## t-HfO2 (P42/nmc) with 3.12% N on the anion sites and 1.56% compensating O vacancies (per O site), sharing the in-plane lattice of the polar phase's (111) film at 0% biaxial strain, in the orientation where its own energy is lowest, Hf32O61N2 computational cell
GGA-PBEsol results
remark: not checked against measurements; the tetragonal cell is distorted, and is tetragonal only on average
mean optical permittivity: 5.24

## monoclinic (P21/c) ZrO2 with La on 12.5% of the cation sites and compensating vacancies on 3.12% of the O sites, with the dopants filling adjacent cation planes in turn, normal to the polar phase's a axis, stress-free, Zr28La4O62 cell
r²SCAN results
remark: not checked against measurements
mean optical permittivity: 4.77

## t-phase (P42/nmc) HfO2 with La and Gd dopants on 3.12% and 3.12% of the cation sites and compensating vacancies on 1.56% of the O sublattice, σ = 0, single SQS configuration, Hf30LaGdO63
LDA results
remark: not checked against measurements; the tetragonal cell is distorted, and is tetragonal only on average
mean optical permittivity: 5.15

## polar o-Hf0.5Zr0.5O2 with 12.5% of the cations replaced by Fe and 3.12% of the O sites left vacant as compensation, σ = 0, single SQS configuration, Hf14Zr14Fe4O62
HSE results
remark: not checked against measurements
mean optical permittivity: 4.58

## monoclinic (P21/c) Hf0.5Zr0.5O2 with Ga on 6.25% of the cation sites and Ta on 6.25% of the cation sites, stress-free, one quasi-random Hf14Zr14Ga2Ta2O64 cell
r²SCAN results
remark: not checked against measurements
mean optical permittivity: 4.73

## P42/nmc-phase HfO2 (tetragonal), ε_xx = ε_yy = +2% referred to the polar phase's (101) plane, this phase's own lowest-energy orientation
LDA results
remark: not checked against measurements; the tetragonal cell is distorted, and is tetragonal only on average
mean optical permittivity: 5.15

## nitrogen-doped HfO2, monoclinic P21/c polymorph, 3.12% anion-site substitution, 1.56% of O sites vacant as compensation, variable-cell relaxation to zero stress, Hf32O61N2 supercell
HSE results
remark: not checked against measurements
mean optical permittivity: 4.33

## polar orthorhombic (Pca21) Hf0.5Zr0.5O2 with Al on 6.25% of the cation sites and compensating vacancies on 1.56% of the O sites, stress-free, one quasi-random Hf15Zr15Al2O63 cell
GGA-PBEsol results
remark: not checked against measurements
mean optical permittivity: 5.21

## ytterbium-doped Hf0.5Zr0.5O2, monoclinic P21/c polymorph, 12.5% cation-site substitution, 3.12% of O sites vacant as compensation, σ = 0, single SQS configuration, Hf14Zr14Yb4O62
r2SCAN+rVV10 results
remark: not checked against measurements
mean optical permittivity: 4.56

## P21/c HfO2 co-doped with 12.5% Al on the cation sublattice and 6.25% F on the anion sublattice, σ = 0, single SQS configuration, Hf28Al4O60F4
r²SCAN results
remark: not checked against measurements
mean optical permittivity: 4.28

## polar o-Hf0.5Zr0.5O2 with 3.12% of the cations replaced by Cd and 1.56% of the O sites left vacant as compensation, σ = 0, single SQS configuration, Zr16Hf15CdO63
HSE results
remark: not checked against measurements
mean optical permittivity: 4.53

## polar orthorhombic (space group No. 29) ZrO2 co-substituted with Gd (6.25% of cation sites) and Ce (3.12% of cation sites) plus compensating O-site vacancies (1.56% of O sites), σ = 0, single SQS configuration, Zr29Gd2CeO63
r²SCAN results
remark: not checked against measurements
mean optical permittivity: 5.03

## tetragonal (P42/nmc) Hf0.5Zr0.5O2 with Er on 6.25% of the cation sites and compensating vacancies on 1.56% of the O sites, clamped to the polar phase's (111) plane at -2% biaxial strain, in its own lowest orientation, one quasi-random Hf15Zr15Er2O63 cell
r²SCAN results
remark: not checked against measurements; the tetragonal cell is distorted, and is tetragonal only on average
mean optical permittivity: 4.80

## P42/nmc Hf0.5Zr0.5O2 containing 3.12 cation% Ge and non-compensating O vacancies on 3.12% of the O sublattice, σ = 0, single SQS configuration, Zr16Hf15GeO62
HSE results
remark: not checked against measurements; the tetragonal cell is distorted, and is tetragonal only on average
mean optical permittivity: 4.88

## polar o-HfO2 with 3.12% of the cations replaced by Mn and 1.56% of the O sites left vacant as compensation, σ = 0, single SQS configuration, Hf31MnO63
r²SCAN results
remark: not checked against measurements
mean optical permittivity: 4.69

## tetragonal (P42/nmc) Hf0.5Zr0.5O2 with Zn on 6.25% of the cation sites and compensating vacancies on 3.12% of the O sites, stress-free, one quasi-random Hf15Zr15Zn2O62 cell
r²SCAN results
remark: not checked against measurements
mean optical permittivity: 4.81

## tetragonal HfO2:Te (P42/nmc, Te at 12.5% of cations), σ = 0, single SQS configuration, Hf28Te4O64
GGA-PBEsol results
remark: not checked against measurements; the tetragonal cell is distorted, and is tetragonal only on average
mean optical permittivity: 5.36

## ZrO2:Sc,V (6.25 and 6.25 cat%, respectively) in the monoclinic P21/c phase, σ = 0, single SQS configuration, Zr28Sc2V2O64
LDA results
remark: not checked against measurements
mean optical permittivity: 5.64

## tetragonal ZrO2:Sn (P42/nmc, Sn at 25% of cations), σ = 0, single SQS configuration, Zr24Sn8O64
GGA-PBEsol results
remark: not checked against measurements; the tetragonal cell is distorted, and is tetragonal only on average
mean optical permittivity: 5.38

## Hf0.5Zr0.5O2:La,Nb (12.5 and 12.5 cat%, respectively) in the monoclinic P21/c phase, σ = 0, single SQS configuration, Hf12Zr12La4Nb4O64
LDA results
remark: not checked against measurements
mean optical permittivity: 5.40

## polar orthorhombic (space group No. 29) ZrO2 co-substituted with La (12.5% of cation sites) and Si (6.25% of cation sites) plus compensating O-site vacancies (3.12% of O sites), σ = 0, single SQS configuration, Zr26La4Si2O62
r2SCAN+rVV10 results
remark: not checked against measurements; the polar phase is strongly distorted
mean optical permittivity: 4.76

## Sn-doped monoclinic Hf0.5Zr0.5O2 (P21/c) with 37.5% of cation sites substituted, σ = 0, single SQS configuration, Sn12Hf10Zr10O64
r2SCAN+rVV10 results
remark: not checked against measurements; the monoclinic phase is strongly distorted
mean optical permittivity: 4.53

## P42/nmc-phase ZrO2 (tetragonal), ε_xx = ε_yy = -1% referred to the polar phase's (111) plane, this phase's own lowest-energy orientation
r²SCAN results
remark: not checked against measurements
mean optical permittivity: 5.08

## polar orthorhombic (Pca21) Hf0.5Zr0.5O2 with Gd on 3.12% of the cation sites and F on 1.56% of the anion sites, stress-free, one quasi-random Zr16Hf15GdO63F cell
r²SCAN results
remark: not checked against measurements
mean optical permittivity: 4.83